DFT results

- 3C-SiC, Pd interstitial defect (Pd(i)), in the most stable geometry along its diffusion pathway: DFT-PBEsol (remark: a rival form or path lies close; not checked against measurements) relaxation volume in charge state 0 17.4 Å^3
- HF-aided attack of water that breaks the Ge–Ge bond of the Ge cluster model GeH2(GeH3)-GeH3 in the aqueous phase, 3 additional explicit water molecules, 1 M etchant, direct pathway without adduct formation: ωB97M-V/C-PCM//B3LYP-D4 (remark: this method missed its lab check; the change with temperature is unreliable; ωB97M-V's barriers for Ge and SiGe are far above those from measured etch rates) lg(k/s⁻¹) per bond from Eyring theory at 80 °C and c(etchant) = 1 mol/L -15.5
- Ge(SiH3)2F-H + H2O (aqueous Ge-H cleavage, SiGe cluster model), pure water, 3 explicit water molecules added, via the associative pathway: PBE0-D3(BJ)/SMD//B3LYP-D4 (remark: this method missed its lab check) Gibbs energy change ΔG for forming the prereaction complex from the separated reactants at 25 °C 17.9 kJ mol⁻¹, G(adduct intermediate) − G(separated reactants) at 25 °C 19.1 kJ mol⁻¹, ΔG(TS2) vs. separated reactants (Ge-H breaks, 4 H transfers, 25 °C) 121.9 kJ mol⁻¹, free energy of the product complex with respect to the isolated reactants at 25 °C 8.0 kJ mol⁻¹
- hydroxylated monoclinic HfO2(-111) with terminal and bridging OH densities of 2.3 and 2.3 nm⁻² respectively, band of the bend of OH bonded to two Hf (the highest in wavenumber of 5 such; one mode per cell) at the reacting site after the step O-H* + HfCl4 → O-HfCl3* + HCl, lateral cell size 1.3 nm²: DFT-PBEsol (remark: not checked against measurements; the product may have lower forms; rough, from few k-points) integrated IR absorption intensity per cell, summed over both in-plane polarisations 100 km/mol
- a-InGaZnO4 model prepared by cooling at 3 K/ps, Ga atom (bonded to 4 O at 1.81 to 1.93 Å), sample 2, generated by quenching, no defect introduced: r2SCAN with semicore states (remark: such values missed their lab check; a learned potential made the glass) C_Q(⁷¹Ga) -17.9 MHz
- the reaction CH2CH2I* → CH2ICH* + H* on Mo(110): harmonic transition-state theory on RPBE//rev-vdW-DF2 (remark: a reactant or product has no intact minimum) base-10 logarithm of the forward reaction rate constant in s⁻¹ at 200 °C 8.5, base-10 logarithm of the forward reaction rate constant in s⁻¹ at 300 °C 9.4, base-10 logarithm of the forward reaction rate constant in s⁻¹ at 400 °C 9.9
- aqueous conversion of [Sr(C2O4)(H2O)6] (square antiprismatic, singlet, ligand bound by 2 carboxyl O) to [Sr(C2O4)(H2O)7] (square antiprismatic, singlet, ligand bound by 1 carboxyl O), balanced by liquid water; ligand, in any protonation state: oxalate: LC-ωPBE-D3(BJ)/SMD//B3LYP-D4 with no outer waters (remark: not checked against measurements) Gibbs energy change under standard-state conditions at 25 °C 19.3 kJ mol⁻¹
- inward migration of atomic carbon at the (110) surface of niobium, 1.6 C atoms/nm², from the lowest-energy site within 2.15 Å below the surface to the lowest-energy site at a depth of 2.15–4.3 Å: r2SCAN+rVV10 on rescaled rev-vdW-DF2 geometries energy barrier for the entire pathway, neglecting zero-point vibrational energy 1.76 eV